DFT results

rev-vdW-DF2 predicts that MoCl5 adsorbed on Si-terminated tetragonal MoSi2(112) precovered with 16.9 Si per nm² (1.24 nm² cell) (remark: the surface itself rearranges; the layer rearranges into a lower form than its reference; the layer has a lower arrangement that the search missed) has a shortest Mo–Si bond length between adsorbate and surface of 2.53 Å, a shortest Cl–Si bond length between adsorbate and surface of 2.18 Å and a maximum Mo-Cl bond length within the adsorbate of 2.71 Å.